Calculations on wurtzite GaN with Gd on 16.7% of the cation sites ((0001) film at -1% biaxial strain, one quasi-random Ga40Gd8N48 cell) with DFT (LDA) (remark: not checked against measurements) yield a thickness-extensional coupling factor squared, k_t² of 3.1 %.

Calculations on an isolated system of two neutral oxygen atoms (lowest electronic state found, head-on collision, by centre-of-mass energy) with scalar-relativistic PBE0 (remark: not checked against measurements) yield a r_min(E = 3000 eV) of 0.1376 Å.

Calculations on Sc-substituted wurtzite AlN (16.7% cation-site substitution) ((0001) film at -2% biaxial strain, one quasi-random Al40Sc8N48 cell) with DFT-PBEsol (remark: not checked against measurements) yield a static dielectric constant perpendicular to c at fixed strain of 8.92 and a static dielectric constant parallel to c at constant strain, ε∥^S of 10.81.

Calculations on an O vacancy in a stack of amorphous SiO2 between Ru(0001) electrodes with 1.1 more O per nm² (2.0 Å from the electrode's outer plane at interface 1, at a site bonded to 1 Ru + 1 Si, 10.5×10¹³ per cm²) with LAK (remark: one site in one model; only its sign was checked against measurements) yield a Δφbn (positive if EWF rises) of 0.08 eV.

With r2SCAN+rVV10, we obtain for methylsilane adsorbed on amorphous Al2O3 with 7.2 OH per nm² (1.11 nm² cell) (remark: not checked against measurements; includes a surface proton's move; one patch of a glass that a learned potential made; the slab has a lower form) an adsorption energy of the intact molecule, negative when bound of -0.55 eV.

Calculations on the reaction HfI4 → HfI3* + I* at a full inhibitor layer of bis(dimethylamino)dimethylsilane (bound by SiMe2(NMe2)2 → SiC4H12N* + C2H6N*; 1.3 per nm²) on bare W(110) slab (1.48 nm² cell) with rev-vdW-DF2//r2SCAN+rVV10 (remark: not checked against measurements; the inhibitors move aside, over an unknown barrier; the top may be a constrained point on the way into the layer) yield a TS energy relative to separated reactants of 0.75 eV and an ETS(inhibited) − ETS(uninhibited), each at its best site of 5.46 eV.

With one-shot HSE06 on r2SCAN+rVV10 orbitals and geometries, we obtain for an unsupported (110) slab of rutile TiO₂ (space group P42/mnm) containing 6 cation layers (2×1 cell, bare) (remark: not checked against measurements; one-shot gaps come out too wide in this compound; the k-mesh can miss a band edge) a χ (bulk CBM, two-surface average) of 4.33 eV.

With DFT-r2SCAN, we obtain for a contact between Al-terminated and Al₂-terminated (110) faces of theta-phase CuAl₂ with 8.2 fluorine atoms per square nanometer in between (listed from the bottom up, close-packed rows parallel) (remark: an idealized interface) a shortest fluorine-aluminum distance of 1.75 Å and a shortest fluorine-copper distance of 3.27 Å.

Calculations on an isolated pair of neutral Si and Hf atoms (lowest electronic state found, spin-unrestricted) with scalar-relativistic r2SCAN yield an expectation value of the total spin-squared operator S² at r = 1.2 Å of 2.01, an expectation value of the total spin-squared operator S² at r = 1.3 Å of 2.01, an expectation value of the total spin-squared operator S² at r = 1.4 Å of 0.73, an expectation value of the total spin-squared operator S² at r = 1.5 Å of 0.58, an expectation value of the total spin-squared operator S² at r = 1.6 Å of 2.01 and an expectation value of the total spin-squared operator S² at r = 1.8 Å of 0.66.

With CCSD(T)//ωB97X-D3(BJ), we obtain for the gas-phase dissociative ionization e⁻ + COF2 → CF2⁺ + O + 2 e⁻ (remark: not checked against measurements) a 0 K thermochemical limit for the reaction of 18.10 eV.

Calculations on Si substituting for Co at the coincidence interface of Si-terminated CoSi2(111) with Si-terminated 3C-SiC(111) (one antisite atom per 1.10 nm², matched at 9:13 surface cells, rotated by 13.9°, SiC strained by 1.5% and 1.5%) with DFT-r2SCAN (remark: not checked against measurements; an idealized interface, with no sites tried inside the SiC) yield an E_seg at the most stable segregation site, relative to a substitutional site in bulk CoSi₂ (negative if bound) of -0.13 eV.

Calculations on the coincidence interface of tetragonal MoSi2(110) with N-terminated TiN(111) (matched at 4:9 surface cells, rotated by 0.1°, TiN strained by 0.9% and 0.6%) with RPBE (remark: not checked against measurements; an idealized interface; a lower structure may exist) yield a Wcl inside MoSi₂ (interfacial MoSi₂ layer stays attached) of 3.71 J/m2.